DFT results

Fe2Ga5InSc8 (I4/mmm) by HSE06 → density of electronic states g(E) within roughly 0.4 eV on either side of the Fermi level 0.276 states/eV per atom
NbMoWReSe8 (Pmm2) by HSEsol+SOC → density of electronic states g(E) within roughly 0.4 eV on either side of the Fermi level 0.281 states/eV per atom
CoCu8MnPd2 (I4mm), lattice parameters set to MnCoPd2Ni8 values by HSE06 → density of electronic states g(E) within roughly 0.4 eV on either side of the Fermi level 0.262 states/eV per atom, DOS spin polarization near E_F -19.19 %, largest on-site spin moment 4.095 μ_B
Zr2TiPd2Si3 (Cmc21) by PBEsol → density of electronic states g(E) within roughly 0.4 eV on either side of the Fermi level 0.503 states/eV per atom
AgInTe2 (Amm2) by LDA → density of electronic states g(E) within roughly 0.4 eV on either side of the Fermi level 0.236 states/eV per atom
Cu2TaV3 (P1) by r2SCAN → density of electronic states g(E) within roughly 0.4 eV on either side of the Fermi level 0.851 states/eV per atom, relative energy E_rel (reference: Amm2 ordering) 19.87 meV atom⁻¹
BiNb4Sb3Sn4 (I4mm) by r2SCAN → density of electronic states g(E) within roughly 0.4 eV on either side of the Fermi level 0.288 states/eV per atom
C18H8N4Te2 (C2/m), at p = 1 GPa by HSE06+D3(BJ) → density of electronic states g(E) within roughly 0.4 eV on either side of the Fermi level 0.062 states/eV per atom
Sc3Te4 (I-43d) by r2SCAN → density of electronic states g(E) within roughly 0.4 eV on either side of the Fermi level 0.878 states/eV per atom
Ir3Mn4PtRh4Si4 (P-43m) by HISS → density of electronic states g(E) within roughly 0.4 eV on either side of the Fermi level 0.175 states/eV per atom, DOS spin polarization near E_F 85.83 %, largest on-site spin moment 4.154 μ_B
Bi2S4Sb (Imma), uniaxially strained by +2% along [100], zero transverse strain by LDA → density of electronic states g(E) within roughly 0.4 eV on either side of the Fermi level 0.349 states/eV per atom
Hf12STe3 (P1), (001) biaxial strain, ε_∥ = +3.6%, ε_⊥ = 0 by r2SCAN → density of electronic states g(E) within roughly 0.4 eV on either side of the Fermi level 0.626 states/eV per atom, ⟨σ_∥⟩ (tension positive) 8.492 GPa
NbS7SeW3 (P3m1), under biaxial strain of +1.5% in the (0001) plane by r2SCAN+D3(BJ) → density of electronic states g(E) within roughly 0.4 eV on either side of the Fermi level 0.203 states/eV per atom
Pt2SiSn (Fdd2) by SOGGA → density of electronic states g(E) within roughly 0.4 eV on either side of the Fermi level 0.383 states/eV per atom
CaMnO2 (P4/mmm), moments alternating up-down-up-down by r2SCAN → density of electronic states g(E) within roughly 0.4 eV on either side of the Fermi level 0.172 states/eV per atom, largest on-site spin moment 3.486 μ_B, relative total energy (ferromagnetic start = 0) 6.745 meV per Mn atom
CaCu4SbAs (Cmmm) by HSE06 → density of electronic states g(E) within roughly 0.4 eV on either side of the Fermi level 0.136 states/eV per atom
TaNbVWTe8 (Cm), +1.5% biaxial strain in the (100) plane by r2SCAN → density of electronic states g(E) within roughly 0.4 eV on either side of the Fermi level 0.418 states/eV per atom, DOS spin polarization near E_F -1.76 %, largest on-site spin moment 1.673 μ_B
Co3Mo2Si Laves phase by HSE12s → density of electronic states g(E) within roughly 0.4 eV on either side of the Fermi level 0.497 states/eV per atom
P3Ti7 (P6_3mc) by r2SCAN → density of electronic states g(E) within roughly 0.4 eV on either side of the Fermi level 0.869 states/eV per atom
AsAuSb (P2_13), at p = 4 GPa by HSE06 → density of electronic states g(E) within roughly 0.4 eV on either side of the Fermi level 0.328 states/eV per atom
CGaHfZr (P3m1) by r2SCAN → density of electronic states g(E) within roughly 0.4 eV on either side of the Fermi level 0.322 states/eV per atom
Bi2CoFeO8 (Cmmm), (100) biaxial strain, ε_∥ = +2.25%, ε_⊥ = 0 by PBEsol → density of electronic states g(E) within roughly 0.4 eV on either side of the Fermi level 0.467 states/eV per atom, DOS spin polarization near E_F -49.06 %, largest on-site spin moment 2.118 μ_B, E(ε) − E(0) 11.66 meV atom⁻¹, ⟨σ_∥⟩ (tension positive) 7.255 GPa
La4Ni6Rh2SiGe7 (I-42m) by r2SCAN → density of electronic states g(E) within roughly 0.4 eV on either side of the Fermi level 0.581 states/eV per atom, Voigt–Reuss–Hill shear modulus 50.89 GPa, E_VRH 134.4 GPa, C11 156.8 GPa, C12 112.1 GPa, C13 102.0 GPa
CuRu2Sc8Zn (I4/mmm) by PBEsol → density of electronic states g(E) within roughly 0.4 eV on either side of the Fermi level 1.074 states/eV per atom
GaMn2Ru (P4/mmm), at p = 4 GPa by PBEsol → density of electronic states g(E) within roughly 0.4 eV on either side of the Fermi level 0.730 states/eV per atom, largest on-site spin moment 2.763 μ_B
PuIn2 (Cmmm), +0.75% biaxial strain in the (100) plane by PBEsol (remark: not the ground state) → density of electronic states g(E) within roughly 0.4 eV on either side of the Fermi level 2.502 states/eV per atom, largest on-site spin moment 5.210 μ_B, E(ε) − E(0) 0.815 meV atom⁻¹, ⟨σ_∥⟩ (tension positive) 0.713 GPa
Cd5HgO6 (C2/m) by optB88-vdW → density of electronic states g(E) within roughly 0.4 eV on either side of the Fermi level 0.299 states/eV per atom
GeSi4Sn (P-3m1) by PBEsol → density of electronic states g(E) within roughly 0.4 eV on either side of the Fermi level 0.142 states/eV per atom
Ti3ZrBi2P2 (P3m1), P3m1 order with 27% unlike pairs by PBEsol → density of electronic states g(E) within roughly 0.4 eV on either side of the Fermi level 0.515 states/eV per atom
Al6Mn (Cmcm), ε_[001] = -1.5%, uniaxial by r2SCAN+rVV10 → density of electronic states g(E) within roughly 0.4 eV on either side of the Fermi level 0.315 states/eV per atom, E(ε) − E(0) 1.509 meV atom⁻¹, longitudinal stress in uniaxial tension (+) or compression (−) -2.330 GPa
GaMnSn (I4/mmm), NM calculation by PBEsol → density of electronic states g(E) within roughly 0.4 eV on either side of the Fermi level 1.111 states/eV per atom, E − E_FM (FM-initialized reference) 231.4 meV per Mn atom
AgAu7CuSn3 (Imm2) by BLYP → density of electronic states g(E) within roughly 0.4 eV on either side of the Fermi level 0.304 states/eV per atom